Computed values

The reaction [C8H17S]* + Ru(tmm)(CO)3 → [C8H17S]Ru(tmm)(CO)2* + CO (Ru(tmm)(CO)3 = tricarbonyl(trimethylenemethane)ruthenium) at a full inhibitor layer of 1-octanethiol (bound by OctSH → C8H17S* + ½ H2; 5.7 per nm²) on clean Ru(0001) (cell footprint 1.57 nm², gas pressure set to 10 Pa) was studied in transition-state theory on rev-vdW-DF2//r2SCAN+rVV10 (remark: not checked against measurements; from a constrained structure, not a true saddle; with estimated vibrations), where its kB T² d ln k/dT for the reaction from the adsorbed state at 250 °C equals 3.68 eV, its common logarithm of the forward reaction rate coefficient (per second, from the adsorbed state) at 250 °C equals -23.0 and its log10 of the reaction probability per surface collision at 250 °C equals -39.2.
Within rev-vdW-DF2//r2SCAN+rVV10, the reaction Ru(tmm)(CO)3 → Ru(tmm)(CO)2* + CO* (Ru(tmm)(CO)3 = tricarbonyl(trimethylenemethane)ruthenium) at a full inhibitor layer of benzaldehyde (bound by benzaldehyde → benzaldehyde*; 2.2 per nm²), less one molecule per cell, on TiN(100) (clean surface) (surface cell area 1.78 nm²) (remark: not checked against measurements; a higher saddle may lie on the way; from a constrained structure, not a true saddle) is found to have an ETS relative to the separated reactants of 0.05 eV, an activation barrier relative to the adsorbed state of 0.80 eV and an inhibitor-induced shift in transition-state energy (inhibited minus uninhibited surface, each at its best site) of 0.34 eV.